Within HSE06, Mg incorporated on the Sn sublattice in rutile SnO<sub>2</sub> (P4<sub>2</sub>/mnm) (charge -1, spin 1/2, about Cs symmetry, nucleus: Sn with 6 O at 2.02 to 2.09 Å, 4.78 Å from the atom with the most spin, mean of 2 alike) (remark: the isotropic part lacks core polarization) is found to have an isotropic ¹¹⁹Sn hyperfine coupling constant A<sub>iso</sub> of 15.8 MHz and an A<sub>dip</sub>(¹¹⁹Sn) (A∥ = A<sub>iso</sub> + 2A_dip) of -1.16 MHz.